compound; theory; work of separation [J/m²]; shortest distance across [Å]; interface dipole [eV]
R-3c Al2O3(0001) on F-43m GaAs(111)A, fit 2; r²SCAN+rVV10; 1.10; 2.16; -1.87
Fm-3m LiF(100) on I41/amd SrCu2O2(101); r²SCAN+rVV10; 0.558; 1.87; 0.153